r2SCAN+U run on cubic magnesium cobalt oxide Mg6CoO8 (Fm-3m, no. 225) finished: maximum local magnetic moment = 1.05 μB, magnetisation μ0M = 0.00 T, magnetic energy difference ΔE = E_other − EFM (lowest-energy other order) = -1 meV per magnetic atom
r2SCAN+U run on rhombohedral CaCu3MnTc3O12 (R-3, no. 148) finished: maximum local magnetic moment = 2.85 μB, magnetisation μ0M = 0.17 T, unsigned degree of spin polarisation at EF = 100 %, magnetic energy difference ΔE = E_other − EFM (lowest-energy other order) = -15.4 meV per magnetic atom
DFT (r2SCAN) run on cubic Cr6TcOs intermetallic (Pm-3, no. 200) finished: maximum local magnetic moment = 1.20 μB, magnetisation μ0M = 0.00 T, unsigned degree of spin polarisation at EF = 0.00 %, magnetic energy difference ΔE = E_other − EFM (lowest-energy other order) = -27 meV per magnetic atom
DFT (r2SCAN) run on rhombohedral GdCo intermetallic (R-3m, no. 166) (remark: the magnetic order is undecided) finished: maximum local magnetic moment = 7.33 μB, magnetisation μ0M = 0.00 T, unsigned degree of spin polarisation at EF = 0.00 %, magnetic energy difference ΔE = E_other − EFM (lowest-energy other order) = -47 meV per magnetic atom
DFT (r2SCAN) run on trigonal scandium hafnium nitride ScHf2N (P3m1, no. 156) (remark: the magnetic order is undecided) finished: maximum local magnetic moment = 0.13 μB, magnetisation μ0M = 0.00 T, unsigned degree of spin polarisation at EF = 3 %
r2SCAN+U run on Sr3Ti2ReO9 (P-3m1) finished: maximum local magnetic moment = 1.17 μB, magnetisation μ0M = 0.00 T, magnetic energy difference ΔE = E_other − EFM (lowest-energy other order) = -141 meV per magnetic atom
r2SCAN+U run on monoclinic manganese gold oxide Mn2Au2O5 (C2/m, no. 12) finished: maximum local magnetic moment = 2.51 μB, magnetisation μ0M = 0.00 T, unsigned degree of spin polarisation at EF = 0.00 %, magnetic energy difference ΔE = E_other − EFM (lowest-energy other order) = -57 meV per magnetic atom
DFT (r2SCAN) run on rhombohedral calcium vanadium phosphide Ca5VP4 (R-3m, no. 166) finished: maximum local magnetic moment = 2.20 μB, magnetisation μ0M = 0.00 T, magnetic energy difference ΔE = E_other − EFM (lowest-energy other order) = -77 meV per magnetic atom
r2SCAN+rVV10 run on monoclinic Sc2SiTe5 (P2/m, no. 10) finished: maximum local magnetic moment = 0.35 μB, magnetisation μ0M = 0.00 T, magnetic energy difference ΔE = E_other − EFM (lowest-energy other order) = -2 meV per magnetic atom
r2SCAN+U run on tetragonal zinc manganese oxide ZnMn3O4 (I-42m, no. 121) finished: maximum local magnetic moment = 3.99 μB, magnetisation μ0M = 0.00 T, magnetic energy difference ΔE = E_other − EFM (lowest-energy other order) = -129 meV per magnetic atom
DFT (r2SCAN) run on rhombohedral Ge2NbO6 (R-3m, no. 166) (remark: the magnetic order is undecided) finished: maximum local magnetic moment = 0.18 μB, magnetisation μ0M = 0.05 T, unsigned degree of spin polarisation at EF = 21 %, magnetic energy difference ΔE = E_other − EFM (lowest-energy other order) = 1 meV per magnetic atom
r2SCAN+rVV10 run on monoclinic zinc aluminum tantalum sulfide ZnAl2TaS6 (Cm, no. 8) finished: maximum local magnetic moment = 0.22 μB, unsigned degree of spin polarisation at EF = 8 %